First-principles data

| Formula | Case | Functional | Remark | Electron-impact ionisation rate coefficient for Maxwellian electrons at kT = 2 eV [m³/s] | Electron-impact ionisation rate coefficient for Maxwellian electrons at kT = 3 eV [m³/s] | Electron-impact ionisation rate coefficient for Maxwellian electrons at kT = 5 eV [m³/s] | Electron-impact ionisation rate coefficient for Maxwellian electrons at kT = 10 eV [m³/s] |
|---|---|---|---|---|---|---|---|
| gaseous ZnEt(NiPr2) | name: (diisopropylamido)(ethyl)zinc | binary-encounter-Bethe (BEB) theory on G0W0 levels//ωB97X-D3(BJ) | not checked against measurements | 9.2e-16 | 6.4e-15 | 3.9e-14 | 2e-13 |